Calculated properties

ωB97M-V/SMD//B3LYP-D4 predicts that the aqueous cleavage of the Si-O bond of Si(OSiH3)2Cl-OSiH3 (a cluster model of SiO2) by HF2⁻ (3 further explicit waters, etchant at 1 mol/L, associative path) (remark: this method missed its lab check) has a Gibbs free energy of activation ΔG‡ at 25 °C for the greatest climb from the reactants or any previously reached minimum of 44.5 kJ/mol, a per-bond log10 TST rate (rate in s⁻¹) for 1 M etchant at T = 25 °C of 5.0 and a base-10 logarithm of the second-order rate constant per bond in L/(mol·s) from the Eyring equation at 25 °C and infinite dilution of 5.0. HSE gives Cl on O's site in amorphous In-Ga-Zn oxide (In:Ga:Zn = 1:3:2) (at an O site originally bonded to Ga at 1.85 Å, In at 2.06 Å, In at 2.12 Å, Zn at 2.47 Å) (remark: a learned potential made the glass; not checked against measurements; one site in one model; includes a lasting rearrangement of the glass) a trap depth Ec − Et (+/-) of 0.10 eV. HSE06 on r²SCAN geometries gives a Zn atom (bonded to 4 O; 1.82 Å from the defect) at an O vacancy (charge +2; the missing O was bonded to 1 Ga and 3 Zn; nearest metals Zn at 1.8 Å, Zn at 2.3 Å, Zn at 2.3 Å, Ga at 2.3 Å and Ga at 3.2 Å) in amorphous mixed oxide of indium, gallium and zinc in the atomic proportions 1:1:4 (remark: such values missed their lab check; a learned potential made the glass; includes a lasting rearrangement of the glass) a ⁶⁷Zn NQCC (C_Q) of -16.0 MHz. ωB97M-V//ωB97X-D3(BJ) predicts that gas-phase WClBr3 fragmenting into WBr3 and atomic chlorine (remark: not checked against measurements) has a dissociation energy at 0 K of 3.84 eV. ωB97M-V/SMD//B3LYP-D4 predicts that the seventh intermediate in the aqueous cleavage of the Si-N bond of Si(NHSiH3)2F-NHSiH3 (a cluster model of silicon nitride) by water (helped by H2SO4) (3 further explicit waters, etchant at 1 mol/L, its parts already together, associative path; at this point: adduct) has a WBI(Si–N_leaving) of 0.44, a q_IAO(central Si) of 1.80 e, a charge of the departing N atom in the intrinsic atomic orbital basis of -0.94 e and a Wiberg bond order of the new Si–O bond of 0.73. RPBE//rev-vdW-DF2 predicts that atomic H adsorbed on Ru(0001) precovered with 2.5 (EtCp) per nm² (1.59 nm² cell) (remark: the same calculation in rev-vdW-DF2 missed its lab check on clean surfaces; the clean surface's cell may differ in width) has a change in E_ads with respect to the pristine surface (positive = less strongly bound) of 0.15 eV. harmonic transition-state theory on optB88-vdW//rev-vdW-DF2 predicts that BBB(ads) → B2(ads) + B(ads) on the Ir(211) surface (remark: the same calculation in rev-vdW-DF2 missed its lab check on barriers; the saddle has no imaginary mode on a rigid slab; the surface itself rearranges; the barrier may be too low, as DFT didn't follow the whole path) has a log10 k_fwd (s⁻¹) at 200 °C of 11.8, a log10 k_fwd (s⁻¹) at 300 °C of 11.9, a log10 k_fwd (s⁻¹) at 400 °C of 12.0 and a log10 of the backward rate constant in site⁻¹ s⁻¹ at 300 °C and unit coverages of 4.3. ωB97M-V//ωB97X-D3(BJ) gives the gas-phase dissociation HfCpBr3⁻ → HfBr3⁻ + Cp (remark: not checked against measurements) an energy change on dissociation at 0 K of 4.19 eV. RPBE//rev-vdW-DF2 gives a layer of I adatoms on the Mo/N-terminated β-Mo2N(001) surface (1.08 nm² cell) (remark: not checked against measurements) a mean energy of formation per adsorbate from I2(g) at 6.5 per nm² of -1.46 eV. r²SCAN+rVV10 gives Mo(CO)6 at the β-Si3N4(0001) surface with F and NH densities of 6.0 and 6.0 per nm² (coverage 0.67 per nm², intact) a surface distortion energy of 0.00 eV, an adsorbate distortion energy of 0.00 eV, an adsorbate-slab interaction energy, excluding deformation energies of -0.54 eV and an E_ads,nl (nonlocal dispersion part of the adsorption energy) of -0.34 eV. DD-r²SCAN gives Ge at the N position in wurtzite gallium(III) nitride (P63mc, no. 186) (net spin 2 μB at charge +3 and 3 μB at charge +2) (remark: one charge is never the lowest (negative U); the same atoms are lower as another defect; the spin is unsure; such values missed their lab check) a vertical optical emission energy, conduction band to defect, charge +3 before capture of 0.82 eV and a vertical photoionisation energy for hole release from charge state +3 of 2.87 eV. PBEsol on rescaled r²SCAN geometries gives a freestanding (100) thin film (t = 0.66 nm) of cobalt monosilicide (P213, no. 198) (12 atomic layers, both faces Co/Si-terminated and cut 0.87 Å above the next Co/Si layer, with 5.2 F atoms/nm² adsorbed in an ordered layer on the top face, 300 K, current along the less conductive in-plane <100> axis) (remark: not checked against measurements; functionals differ widely on its moments) a ballistic conductance per unit width of 2.20 G₀/nm, a Sharvin conductance per unit cross section GSh/A of 0.259 ×10¹⁵ S/m², a ballistic conductance per unit area relative to bulk of 3.43, a σ/σ_bulk (same constant τ) of 2.88, a relative contribution of the majority spin channel to the total ballistic conductance of 70 % and a ballistic conductance ratio G/G_clean (same crystallographic direction) of 0.641.